We ran TM on RbBrF6 (space group R-3m) (-1.5% biaxial strain in the (10-10) plane) and found that its calculated smallest direct gap is 3.766 eV.

When TiSnS2Se2 (space group P-3m1) is calculated with rev-vdW-DF2, the elastic constant C44 is 7.85 GPa and the Poisson's ratio (Hill average) is 0.268.